DFT results

crystal  space group  functional  remark  result
Ag$_2$InF$_5$  Immm  optPBE-vdW  doubtful  directionally averaged hole effective mass (harmonic mean) 3.980 m₀
CsClI$_6$  R$\bar{3}$m  DFT (PBEsol)  -  directionally averaged hole effective mass (harmonic mean) 1.306 m₀; Hill-averaged shear modulus G$_H$ 4.04 GPa; E$_{Hill}$ 10.68 GPa; isotropic Poisson ratio (VRH) 0.321; polycrystalline P-wave velocity 1.873 km/s
Cs$_2$AcLaS$_3$O  Pm  mBJ  doubtful  directionally averaged hole effective mass (harmonic mean) 1.742 m₀
Mg$_2$Cd$_3$S$_4$Se  Imm2  DFT (r2SCAN)  doubtful  directionally averaged hole effective mass (harmonic mean) 0.534 m₀